Calculated properties

Formula; Space group; measured; Theory; Bulk modulus B [GPa]
MgTi(BO3)2; R-3; -; r2SCAN+U; 158
orthorhombic PdO2; Pnnm; -; r2SCAN+rVV10; 215
hexagonal BaZn(BO3)F; P-6; -; DFT-r2SCAN; 92
orthorhombic NaC4; Immm; -; r2SCAN+rVV10; 72
orthorhombic PdGe; -; -; DFT-r2SCAN; 137
monoclinic KSi2As3; C2/c; -; DFT-r2SCAN; 38
Li4C4Bi; R-3m; -; DFT-r2SCAN; 70
tetragonal Nb8W6O7; P4/mmm; -; DFT-r2SCAN; 264
LuScPtB3C3Bi; R3; -; DFT-r2SCAN; 120
InNbO2F2; Pca21; -; r2SCAN+rVV10; 28
tetragonal Ta2WB2; P4/mbm; -; DFT-r2SCAN; 306
rhombohedral NaAgIn2Se2S2; R-3m; -; DFT-r2SCAN; 57
cubic Sn6SiO8; F-43m; -; DFT-r2SCAN; 42
PtAl3O6H2; P-3m1; -; DFT-r2SCAN; 221
rhombohedral HfIr3H; R3m; -; DFT-r2SCAN; 283
GdAgO3; Pbcm; -; DFT-r2SCAN; 124
orthorhombic CaNi2Al8; Pbam; -; DFT-r2SCAN; 99
cubic Rb8HfS4; F-43m; -; r2SCAN+rVV10; 7
monoclinic Dy6MgSc2HfS14; Pm; -; r2SCAN+rVV10; 90
tetragonal CsBa2LaNi8P8; P4/nmm; -; DFT-r2SCAN; 73
trigonal Mg2ScO3; P-3m1; -; DFT-r2SCAN; 170
triclinic FeGeO3; P-1; FeGeO3 (phase not stated): bulk modulus = 90 GPa; r2SCAN+U; 129
rhombohedral Rb12WO6; R-3; -; DFT-r2SCAN; 4
orthorhombic PbW2Re2O12; Fmmm; -; DFT-r2SCAN; 235